{"compound": "near-interface N dangling bond back-bonded to three Ga atoms in Al₂O₃/GaN(0001)", "system": "1.3 Å deep in GaN, interface 2, N-face (000-1) GaN/Al₂O₃", "method": "HSE06", "remark": "one site in one model; this method failed its lab check on Si and SiC", "transition level above valence band of GaN (0/-1) [eV]": 1.35}